At the r2SCAN+D3(BJ) level, GaIn3Se2S2 (R3m, rhombohedral) (-1.5% [11-20] uniaxial strain) shows a theoretical energy band gap of 1.22 eV. According to r2SCAN meta-GGA, CoBa2O3 (Immm, orthorhombic) has an atomic volume of 16.8 Å³/atom. According to rVV10, SnScSbTe4 (R3m, rhombohedral) has a formation energy from the elements of -0.54 eV per atom. According to r2SCAN meta-GGA, ZnMgGeSe4 (I-4, tetragonal) has a Debye temperature derived from elastic moduli of 247.9 K. According to PET-OMat-S (machine-learned potential), Ru2BaGeP (I4mm, tetragonal) has a shear modulus (VRH average) of 39.92 GPa, a VRH-averaged elastic modulus E of 99.53 GPa, a C11 of 152.9 GPa, a C12 of 61.18 GPa, a C13 of 44.59 GPa and a C33 of 59.86 GPa. At the DFT (PBEsol) level, Ag3PdNi (P2/m) (remark: without LO-TO splitting) shows a highest-frequency Γ mode without LO–TO splitting of 239 cm^-1. According to DSH, KAuO2 (potassium aurate(III)) (Cmcm, orthorhombic) ((001) in-plane biaxial strain of -0.75%) has a theoretical energy band gap of 5.19 eV. At the MS-PBEl level, FeSi (iron monosilicide) (Pm-3m, cubic) (remark: doubtful) shows a DOS near EF (about ±0.2 eV) of 0.120 states/eV per atom. At the DFT (PBEsol) level, GdNaSe2 (R-3m, rhombohedral) shows a maximum local spin moment of 6.936 μB. According to PET-OMat-S (machine-learned potential), ScYLi2S4 (P2/m, monoclinic) has a K0 of 51 GPa. According to HSE06 hybrid DFT, KRhTe2 (R-3m) (remark: without LO-TO splitting) has a highest-frequency Γ mode without LO–TO splitting of 209 cm^-1. According to SCAN+rVV10, Ir3SnPb2 (R32) has an atomic volume of 19.9 Å³/atom.